HfSnGe2O8 (space group Cmm2), (010) plane strained biaxially by -2.4% | SevenNet-l3i5 (machine-learned potential) | V/N: 10.8 A^3/atom
Gd7Ni5In6Ge3 (space group P-6) | PBE+U | maximum atom-resolved spin moment: 6.940 μB
Ir2NiCu (space group P-6m2) | SevenNet-0 (machine-learned potential) | B_0: 231 GPa
InNbP2Br2 (space group P2/m) | LDA | calculated band gap: 0.00 eV